Simulation summary

| Formula | System | Theory | Remark | Thermochemical threshold energy at 0 K [eV] |
|---|---|---|---|---|
| gas-phase ion-pair formation e⁻ + SiMe(NH2)2 → Si(NH2)2⁺ + CH3⁻ + e⁻ | - | B2GP-PLYP-D3(BJ)//ωB97X-D3(BJ) | not checked against measurements | 9.80 |
| gas-phase dissociative ionization e⁻ + SiMe3(nBu) → SiMe2(nBu) + CH3⁺ + 2 e⁻ | - | B2GP-PLYP-D3(BJ)//ωB97X-D3(BJ) | not checked against measurements | 13.64 |
| gas-phase dissociative ionization e⁻ + BH(OtBu) → B(OtBu)⁺ (as loosely held pieces) + H + 2 e⁻ | - | ωB97M-V//ωB97X-D3(BJ) | not checked against measurements | 10.43 |
| MnF + O⁻ channel of DEA to gaseous MnOF | - | ωB97M-V//ωB97X-D3(BJ) | not checked against measurements; spin-contaminated | 2.56 |
| formation of the CH<sub>2</sub>FCF<sub>2</sub>⁺/H⁻ ion pair in electron collisions with free CH<sub>2</sub>FCHF<sub>2</sub> molecules | parent molecule: 1,1,2-trifluoroethane | ωB97M-V//ωB97X-D3(BJ) | not checked against measurements | 11.72 |
| the gas-phase dissociative ionization e⁻ + AlMe2(NHMe) → AlMe2 + NHMe⁺ (rearranged) + 2 e⁻ | - | ωB97M-V//ωB97X-D3(BJ) | not checked against measurements | 10.36 |
| formation of the Mo(O)H⁺/O⁻ ion pair in electron collisions with free MoO<sub>2</sub>H molecules | - | B2GP-PLYP-D3(BJ)//ωB97X-D3(BJ) | not checked against measurements | 13.13 |
| the gas-phase dissociative ionization e⁻ + GeMe3(OPh) → GeMe3 + OPh⁺ + 2 e⁻ | - | ωB97M-V//ωB97X-D3(BJ) | not checked against measurements | 11.93 |
| gas-phase dissociative ionization e⁻ + AlH(NEtMe2) → AlH⁺ + NEtMe2 + 2 e⁻ | - | B2GP-PLYP-D3(BJ)//ωB97X-D3(BJ) | not checked against measurements | 8.84 |
| dissociative (e,2e) reaction of gas-phase CH<sub>2</sub>(SiH<sub>3</sub>)<sub>2</sub> leading to neutral SiH<sub>3</sub>CHSiH<sub>3</sub> and the H⁺ ion | parent molecule: 1,3-disilapropane | CCSD(T)//ωB97X-D3(BJ) | not checked against measurements | 17.80 |
| the gas-phase ion-pair formation e⁻ + GeCl3(OiPr) → GeCl3⁻ + OiPr⁺ (rearranged) + e⁻ | - | ωB97M-V//ωB97X-D3(BJ) | not checked against measurements | 5.37 |
| gas-phase dissociative ionization e⁻ + SiCl2(OiPr) → SiCl2 + OiPr⁺ (rearranged) + 2 e⁻ | - | PBE0-D3(BJ)//ωB97X-D3(BJ) | not checked against measurements | 8.76 |